DFT results

Ta2WRu (P4/mmm)
functional: PBEsol
lattice constant a: 3.174 angstrom
c: 6.354 angstrom
ρ: 16.78 g/cc
mean NN distance: 2.748 angstrom